Computed values

Within r²SCAN, Cu3Au2Be2 [C2/m] is found to have a plasma frequency of 6.80 eV, a rms Fermi velocity of 9.51 ×10⁵ m/s, a resistivity times mean free path of 10.5 ×10⁻¹⁶ Ω m², a lowest plasma frequency of 5.87 eV, a highest plasma frequency of 8.02 eV and a resistivity times mean free path along best axis of 7.61 ×10⁻¹⁶ Ω m².
LiTb2CuO2Se2 [P-4m2] was studied in r2SCAN shifted to the HSE06 gap (remark: 4f levels left out), where its onset of direct absorption at 1 per μm equals 3.00 eV, its calculated onset above band gap equals 0.06 eV, its onset of direct absorption at 10 per μm equals 3.91 eV, its direct absorption at 589 nm equals 0.00 per μm and its efficiency of an ideal solar cell 0.5 μm thick by direct absorption equals 4.5 %.
Within r2SCAN+rVV10, C32H20Co2N2O8 [C2/m] is found to have an electrons per atom (filled shells, C 2p) of 2.6, a band centre from the valence band top (filled shells, C 2p) of -5.83 eV, an electrons per atom (filled shells, O 2p) of 4.6 and a band centre from the valence band top (filled shells, O 2p) of -5.14 eV.
the V-Ni-Ir compound V6NiIr [Pm-3] was studied in r²SCAN, where its reflectance (450 nm) equals 62 %, its reflectance (550 nm) equals 66 %, its reflectance (633 nm) equals 68 % and its reflectance (650 nm) equals 68 %.
Within r²SCAN, the Ta-V-Rh compound Ta5VRh2 [P-4m2] is found to have an elastic constant (C11) of 469 GPa, an elastic constant (C12) of 115 GPa, an elastic constant (C13) of 123 GPa, an elastic constant (C33) of 459 GPa, an elastic constant (C44) of 88.5 GPa and an elastic constant (C66) of 86.1 GPa.
Within r²SCAN, stage-1 CsC8 is found to have a plasma frequency of 3.83 eV, a rms Fermi velocity of 6.60 ×10⁵ m/s, a resistivity times mean free path of 23.9 ×10⁻¹⁶ Ω m², a lowest plasma frequency of 0.68 eV, a highest plasma frequency of 4.67 eV and a resistivity times mean free path along best axis of 16.3 ×10⁻¹⁶ Ω m². When CsC8 (phase not stated) is measured, the plasma energy is 2 eV (single crystal, along c, approximate, effective Drude value, E parallel to c, polarized optical reflectance).
Within r2SCAN+U, Li5Mn2CrO8 [C2/m] is found to have a hole mass (along b) of 7.0 m_e and a hole mass (along c) of 9.9 m_e.
Within r²SCAN, lanthanum platinum germanide (LaPtGe) [P-6m2] is found to have a states at the Fermi level per eV per atom of its element (La 5d) of 0.61, a states at the Fermi level per eV per atom of its element (La 4f) of 0.10, a states at the Fermi level per eV per atom of its element (Pt 5d) of 0.37, a states at the Fermi level per eV per atom of its element (Ge 4s) of 0.024 and a states at the Fermi level per eV per atom of its element (Ge 4p) of 0.82.
Within r2SCAN+U, Fe14O15 [P-1] is found to have a mean Bader charge (Fe) of 1.49 e and a mean Bader charge (O) of -1.39 e.
Within r²SCAN, cubic perovskite PbTiO3 is found to have a field gradient Vzz (Pb) of 0.00 ×10²¹ V/m², a field gradient Vzz (Ti) of 0.00 ×10²¹ V/m², a field gradient Vzz (O) of 0.87 ×10²¹ V/m², a field gradient's asymmetry (O) of 0.00, a quadrupole coupling size (O) of 0.536 MHz and a highest NQR line (O) of 0.161 MHz.
Within r²SCAN, TaMn2Ni9 [P4/mmm] is found to have a field gradient Vzz (Mn) of 0.11 ×10²¹ V/m², a field gradient's asymmetry (Mn) of 0.00, a quadrupole coupling size (Mn) of 0.910 MHz and a highest NQR line (Mn) of 0.273 MHz.
Within r2SCAN+rVV10, C10H17Cl4N3V [P-1] is found to have a volume of 11.0 Å³ per atom.
Within r²SCAN, the Mo-Ga compound MoGa4 [Im-3m] is found to have a formation energy of -0.17 eV per atom.
Na5B2P3O13 [P21] was studied in r2SCAN shifted to the HSE06 gap, where its refractive index at long wavelengths equals 1.53, its electronic permittivity equals 2.33, its refractive index at 589 nm equals 1.53, its birefringence at long wavelengths equals 0.015, its birefringence at 589 nm equals 0.015 and its Abbe number equals 86.
C6H8NO3P [P21] was studied in r2SCAN+rVV10, where its mean electron effective mass equals 3.00 electron masses.
Within r²SCAN, the Sc-Cu-Al compound Sc2CuAl3 [R-3m] is found to have a quadrupole coupling size (Cu) of 8.20 MHz, a highest NQR line (Cu) of 4.10 MHz, a field gradient Vzz (Al) of 0.87 ×10²¹ V/m², a field gradient's asymmetry (Al) of 0.63, a quadrupole coupling size (Al) of 3.09 MHz and a highest NQR line (Al) of 0.868 MHz.